DFT results

Ga on Al's site next to Ti on Al's site in wurtzite AlN (P63mc) was studied in HSE06, where its transition level above valence band (+1/0) equals 3.59 eV, its transition level below conduction band (+1/0) equals 2.01 eV, its transition level above valence band (0/-1) equals 4.98 eV and its transition level below conduction band (0/-1) equals 0.62 eV.
The Na–H complex (Na_Cd–H_i) in CdTe was studied in HSE06, where its binding energy (positive if they attract) (Na_Cd(-1) + H_i(+1) → Na_Cd–H_i(0)) equals 0.59 eV.